r2SCAN+rVV10 gives (cyclopentadienyl)tris(dimethylamido)hafnium adsorbed on a full inhibitor layer of 1-hexyne (bound by BuCCH → C6H9* + ½ H2; 6.1 per nm²) on clean (111) facet of Cu (slab cell with a surface area of 1.48 nm²) a shortest distance from the molecule's C to an inhibitor's H of 2.74 Å, a height of the precursor's Hf above the undisturbed layer's top heavy atom of 4.5 Å and a net Bader charge of the adsorbed molecule of 0.01 e.
r2SCAN+rVV10 gives bis(ethylcyclopentadienyl)ruthenium adsorbed on a full inhibitor layer of bis(dimethylamino)dimethylsilane (bound by SiMe2(NMe2)2 + H* → SiC4H12N* + C2H7N; 2.3 per nm²) on monoclinic ZrO2(-111), hydroxylated (4.5 bridging OH per nm²) (slab cell with a surface area of 1.33 nm²) (remark: the reference layer relaxed to a lower form) a shortest distance from the molecule's C to an inhibitor's H of 2.60 Å, a height of the precursor's Ru above the undisturbed layer's top heavy atom of 3.6 Å and a net Bader charge of the adsorbed molecule of -0.01 e.
r2SCAN+rVV10 predicts that (benzene)(1,3-cyclohexadiene)ruthenium adsorbed on a full inhibitor layer of aniline (bound by aniline → C6H6N* + ½ H2; 4.5 per nm²) on clean TiN(100) (slab cell with a surface area of 1.78 nm²) has a shortest distance from the molecule's C to an inhibitor's H of 2.66 Å, a height of the precursor's Ru above the undisturbed layer's top heavy atom of 3.6 Å and a net Bader charge of the adsorbed molecule of 0.01 e.
r2SCAN+rVV10 predicts that tetrakis(dimethylamido)hafnium adsorbed on a full inhibitor layer of butylamine (bound by BuNH2 → C4H10N* + ½ H2; 6.1 per nm²) on clean (110) facet of W (slab cell with a surface area of 1.48 nm²) has a shortest distance from the molecule's C to an inhibitor's H of 2.64 Å, a height of the precursor's Hf above the undisturbed layer's top heavy atom of 4.0 Å and a net Bader charge of the adsorbed molecule of 0.02 e.
r2SCAN+rVV10 predicts that bis(ethylcyclopentadienyl)ruthenium adsorbed on a full inhibitor layer of acetylacetone (enol) (bound by Hacac + OH* → C5H7O2* + H2O; 3.1 per nm²) on amorphous Ta2O5 with 4.7 OH per nm² (1.27 nm² cell) (remark: crowded by its periodic images; one patch of a glass that a learned potential made; the slab has a lower form) has a shortest distance from the molecule's C to an inhibitor's H of 2.57 Å, a height of the precursor's Ru above the undisturbed layer's top heavy atom of 0.5 Å and a net Bader charge of the adsorbed molecule of 0.00 e.
r2SCAN+rVV10 gives (2,4-dimethylpentadienyl)(ethylcyclopentadienyl)ruthenium adsorbed on a full inhibitor layer of butylphosphonic acid (bound by BuPO3H2 → PC4H10O3* + ½ H2; 5.7 per nm²) on clean (0001) facet of Ru (slab cell with a surface area of 1.57 nm²) (remark: the reference layer relaxed to a lower form) a shortest distance from the molecule's C to an inhibitor's H of 2.65 Å, a height of the precursor's Ru above the undisturbed layer's top heavy atom of 3.0 Å and a net Bader charge of the adsorbed molecule of 0.00 e.
r2SCAN+rVV10 gives bis(ethylcyclopentadienyl)ruthenium adsorbed on a full inhibitor layer of butylphosphonic acid (bound by BuPO3H2 + OH* → PC4H10O3* + H2O; 5.4 per nm²), less one molecule per cell, on amorphous Al2O3 with 7.2 OH/nm² (slab cell with a surface area of 1.11 nm²) (remark: one patch of a glass that a learned potential made; the reference layer relaxed to a lower form; the slab has a lower form) a shortest distance from the molecule's C to an inhibitor's H of 2.38 Å, a height of the precursor's Ru above the undisturbed layer's top heavy atom of -0.4 Å and a net Bader charge of the adsorbed molecule of 0.02 e.
r2SCAN+rVV10 gives bis(ethylbenzene)molybdenum adsorbed on a full inhibitor layer of bis(dimethylamino)dimethylsilane (bound by SiMe2(NMe2)2 → SiC6H17N2* + ½ H2; 2.0 per nm²) on bare Mo(110) (1.54 nm² cell) a shortest distance from the molecule's C to an inhibitor's H of 2.60 Å, a height of the precursor's Mo above the undisturbed layer's top heavy atom of 2.4 Å and a net Bader charge of the adsorbed molecule of -0.01 e.
r2SCAN+rVV10 gives tricarbonyl(trimethylenemethane)ruthenium adsorbed on a full inhibitor layer of aniline (bound by aniline + OH* → C6H6N* + H2O; 3.8 per nm²) on amorphous-like RuO2 layer on Ru(0001) with 3.8 surface OH per nm² (modelling Ru's native oxide) (slab cell with a surface area of 1.57 nm²) (remark: one patch of a glass that a learned potential made) a shortest distance from the molecule's C to an inhibitor's H of 2.68 Å, a height of the precursor's Ru above the undisturbed layer's top heavy atom of 1.3 Å and a net Bader charge of the adsorbed molecule of -0.03 e.
r2SCAN+rVV10 gives bis(ethylcyclopentadienyl)ruthenium adsorbed on a full inhibitor layer of dichlorodimethylsilane (bound by SiMe2Cl2 + H* → SiC2H6Cl* + HCl; 2.6 per nm²) on amorphous Si3N4 with surface densities of 4.3 NH2 and 4.3 NH per nm² (slab cell with a surface area of 1.16 nm²) (remark: one patch of a glass that a learned potential made; the slab has a lower form) a shortest distance from the molecule's C to an inhibitor's H of 2.57 Å, a height of the precursor's Ru above the undisturbed layer's top heavy atom of 2.4 Å and a net Bader charge of the adsorbed molecule of 0.00 e.
r2SCAN+rVV10 predicts that bis(ethylcyclopentadienyl)ruthenium adsorbed on a full inhibitor layer of methanesulfonic acid (bound by MeSO3H + OH* → CH3SO3* + H2O; 3.4 per nm²), less one molecule per cell, on amorphous SiO2 with 4.1 OH per nm² (1.45 nm² cell) (remark: one patch of a glass that a learned potential made; the slab has a lower form) has a shortest distance from the molecule's C to an inhibitor's H of 2.58 Å, a height of the precursor's Ru above the undisturbed layer's top heavy atom of 1.3 Å and a net Bader charge of the adsorbed molecule of 0.02 e.